When (cyclopentadienyl)trimethoxohafnium adsorbed on a full inhibitor layer of acetic acid (bound by AcOH + OH* → C2H3O2* + H2O; 6.7 per nm²), less one molecule per cell, on amorphous HfO2 with 6.7 OH per nm² (1.19 nm² cell, gas at 10 Pa) is calculated with transition-state theory on rev-vdW-DF2//r2SCAN+rVV10 (remark: not checked against measurements; one patch of a glass that a learned potential made; with estimated vibrations), the log10 of the fractional coverage of physisorbed or chemisorbed intact molecules in equilibrium with the gas at 250 °C, not counting reactions is -9.2.

When bis(acetylacetonato)dioxomolybdenum adsorbed on a full inhibitor layer of acetic acid (bound by AcOH → C2H3O2* + ½ H2; 7.4 per nm²), less one molecule per cell, on clean (110) facet of W (10 Pa gas pressure, 1.48 nm² cell) is calculated with transition-state theory on rev-vdW-DF2//r2SCAN+rVV10 (remark: not checked against measurements; with estimated vibrations), the log10 of the fractional coverage of physisorbed or chemisorbed intact molecules in equilibrium with the gas at 250 °C, not counting reactions is -9.5.